Calculated properties

When Mo2C (space group Pbcn) (ζ-Fe2N-type structure, axes a < c < b, in shear on (100) along [001], other stresses relaxed) is calculated with DFT-r2SCAN, the distance between the Mo-C neighbours that the load stretches most (at 0% shear strain) is 2.097 Å, the distance between the Mo-C neighbours that the load stretches most (at 1.4% shear strain) is 2.105 Å, the distance between the Mo-C neighbours that the load stretches most (at 3.5% shear strain) is 2.118 Å, the distance between the Mo-C neighbours that the load stretches most (at 7% shear strain) is 2.139 Å, the distance between the Mo-C neighbours that the load stretches most (at 10.5% shear strain) is 2.161 Å and the distance between the Mo-C neighbours that the load stretches most (at 14% shear strain) is 2.184 Å.